transition-state theory on optB88-vdW//r2SCAN+rVV10 (no better than guessing on published processes) run on uncovered Mo(110) vs. NH2/NH-terminated amorphous Si3N4 (4.3 and 4.3 per nm² respectively), initial uptake of dicarbonyl(methylcyclopentadienyl)(nitrosyl)molybdenum after the inhibitor acetylacetone (enol) (100 Pa; a layer with a one-molecule gap in each cell wherever it stays), precursor pressure of 10 Pa (remark: r2SCAN+rVV10 missed its lab check on sticking probabilities; first steps on ideal surfaces, not a film's selectivity; one patch of a glass that a learned potential made; the slab has a lower form; this approach missed its lab check on selectivity; uptake on Mo(110) may be too high) finished: log10 of the uptake rate ratio of Mo(110) to Si3N4 at 150 °C = 13.7, log10 of the uptake rate ratio of Mo(110) to Si3N4 at 250 °C = 12.0, log10 of the uptake rate ratio of Mo(110) to Si3N4 at 350 °C = 10.9